DFT results

When Mn3O4 (I41/amd) is measured, the formation enthalpy is -1387 kJ/mol, or -2.053 eV/atom (hausmannite, 298.15 K). At the revPBE level, Mn3O4 (I41/amd) shows a formation energy of -1.54 eV per atom. According to AM05, CrB-type ScSi has a formation energy of -0.91 eV per atom. According to revPBE+D3, Au3Y (Pmmn, #59) has a formation energy of -0.72 eV per atom. Experimentally, ITl (Cmcm) has a formation enthalpy of -123.8 kJ/mol (298 K). At the AM05 level, CsCl-type ITl (Pm-3m, #221) shows a formation energy of -0.56 eV per atom. At the r²SCAN+rVV10 level, Al3Pd2Sm (P6/mmm, #191) shows a formation energy of -0.90 eV per atom. According to vdW-DF3-opt2, NaP2S6Yb (P-1, #2) has a formation energy of -0.85 eV per atom. Measurements on O49W18 (P2/m) find a formation enthalpy of -13800 kJ/mol (monoclinic). According to PBE0, Magnéli phase O49W18 has a formation energy of -2.09 eV per atom. In experiments on ZrO2 (phase not stated), the formation enthalpy is -1098.2 kJ/mol. According to r²SCANh, cubic ZrO2 (Fm-3m) has a formation energy of -3.73 eV per atom. At the rVV10 level, AsSeI (P21/c) shows a formation energy of -0.17 eV per atom. Measurements on Ag2CrO4 (Pnma) find a formation enthalpy of -731.74 kJ/mol (298 K). According to PBE, orthorhombic Ag2CrO4 has a formation energy of -1.08 eV per atom. At the r²SCANh level, LaNiO2 (P4/mmm) shows a formation energy of -2.56 eV per atom. Experimentally, CsO2 (I4/mmm) has a formation enthalpy of -286.2 kJ/mol (single crystal, 298 K). At the vdW-DF3-opt2 level, tetragonal CsO2 shows a formation energy of -1.03 eV per atom.